First-principles data

## Ag at the (10-12)[1-210] symmetric tilt grain boundary of hcp Ru, one solute atom per 0.69 nm²
r2SCAN results
remark: not checked against measurements
free-surface segregation energy from a substitutional site in bulk Ru (negative if bound) (solute at its most stable site on either fracture surface): -2.51 eV